{"formula": "NbSiY", "sg": "P4/nmm, #129", "xc": "HSE06 hybrid DFT", "computed E_gap [eV]": 0.0}
{"formula": "Cu2InAlSe4", "sg": "I-42m", "xc": "HSE06 hybrid DFT", "computed E_gap [eV]": 1.2}
{"formula": "TlNiGaF6", "sg": "P312", "case": "(11-20) surface, 10.4 Å film", "xc": "HSE06 hybrid DFT", "computed E_gap [eV]": 5.4}
{"formula": "BiSb3Se4Te2", "sg": "Cm, #8", "xc": "HSE06@PBE", "computed E_gap [eV]": 0.9}
{"formula": "Al3Cr2", "sg": "P4132, #213", "xc": "mBEEF", "computed E_gap [eV]": 0.0}
{"formula": "ordered Zn2MgIn0.25Ga0.75", "sg": "P-1, #2", "xc": "HSE06 hybrid DFT", "computed E_gap [eV]": 0.0}
{"formula": "Mg4La2AuAg", "sg": "Amm2", "case": "(110) surface, 4.0 Å film", "xc": "HSE06 hybrid DFT", "computed E_gap [eV]": 0.0}
{"formula": "CuH2K", "sg": "C2/m, #12", "case": "(110)-oriented surface, d_slab = 12.5 Å", "xc": "HISS", "computed E_gap [eV]": 3.0}